Simulation summary

* K3OsN3 in Cmcm: r2SCAN+rVV10 density 3.92 g cm⁻³, energy relative to competing phases -136 meV per atom, cohesive energy 3.98 eV/atom
* Fr2CsAgAt4 in I-42m: r2SCAN+rVV10 formation energy per atom -1.17 eV/atom
* As4 Ca1 Rh6 in P-6m2: PBE magnetic moment per atom 0.00 μ_B/atom
* B2 Hf3 Ir3 Ni2 in Pbam: r2SCAN mean atomic volume 13.7 Å3/atom
* Ag1 K1 O1 in I4/mmm: r2SCAN+rVV10 density 4.21 g cm⁻³, cohesive energy 3.20 eV/atom; vs experimental value: Ag1 K1 O1 (tetragonal, I-4): density = 4.04 g/cm³ (X-ray density)
* L12 TiAl3: r2SCAN magnetic moment per atom 0.00 μ_B/atom
* Lu2 O5 Re1 in I4/m: r2SCAN magnetic moment per atom 0.00 μ_B/atom
* Cl1 Te2 in Pnma: r2SCAN mean atomic volume 33.0 Å3/atom